First-principles data

Task: estimate the r2SCAN result for the (11-20) surface of MgCu2Sn (P63/mmc).
Answer: work function 4.19 eV

Q: What does r2SCAN give for a (041)-oriented Mn2Pd5Sn surface (Pbam)?
A: The work function is 4.62 eV.

Task: estimate the r2SCAN result for a (110)-oriented inverse perovskite Sc3InN surface.
Answer: work function 2.80 eV

Task: estimate the r2SCAN result for a (10-10)-oriented Zr5Al4 surface (P63/mcm).
Answer: work function 4.46 eV

Task: estimate the r2SCAN result for the (150) surface of LaPtGe2 (Immm).
Answer: work function 3.67 eV

Task: estimate the r2SCAN result for a (101)-oriented LuNiSi surface (Pnma) (treated as non-magnetic).
Answer: work function 3.12 eV

Experimentally, RuO2 (P42/mnm) has a work function of 5 eV (approximate, electrode).
Task: estimate the r2SCAN result for the (100) surface of RuO2 (Pa-3).
Answer: work function 5.20 eV

Task: estimate the r2SCAN result for a (11-23)-oriented Ir3B2 surface (R-3c).
Answer: work function 5.32 eV

Task: estimate the r2SCAN result for a (11-20)-oriented B5CN4 surface (R3m).
Answer: work function 5.11 eV

Q: What does r2SCAN give for a (110)-oriented TaZn2Ga surface (P4/mmm)?
A: The work function is 4.17 eV.

Q: What does r2SCAN give for a (210)-oriented TaNb2B2 surface (P4/mbm)?
A: The work function is 4.45 eV.

Task: estimate the r2SCAN result for a (01-18)-oriented Ti3W4C7 surface (R-3m).
Answer: work function 4.07 eV

Task: estimate the r2SCAN result for a (212)-oriented LiCdIn2 surface (P4/mmm).
Answer: work function 3.89 eV

Q: What does r2SCAN give for the (110) surface of Re4Al3 (I4/mmm)?
A: The work function is 4.62 eV.

Task: estimate the r2SCAN result for a (211)-oriented B2 FeCo surface.
Answer: work function 4.22 eV

Task: estimate the r2SCAN result for a (102)-oriented Mg6GeSb surface (P4/nmm).
Answer: work function 2.97 eV